We ran r2SCAN meta-GGA on H interstitial in the interfacial region of Al2O3 on As-terminated (001) GaAs (3.5 Å into the amorphous Al2O3 from interface 2, the lower As-terminated (001) face of GaAs against Al2O3, bonded to 1 O at charge +1, bonded to 1 Al at charge -1) (remark: one site in one model; shallow levels aren't counted; its depth differs with its charge) and found that its lowest-energy charge state over the entire GaAs bandgap is -1 e.